| Crystal | Space group | Method | ΔHf [eV per atom] | measured |
|---|---|---|---|---|
| triclinic Pb(AsF6)F | P-1, #2 | r2SCAN | -2.4 | - |
| rhombohedral BiCuSe2 | R-3m, #166 | r2SCAN | -0.2 | BiCuSe2 (phase not stated): formation enthalpy -105.9 kJ/mol, or -0.2744 eV/atom (298 K, EMF) |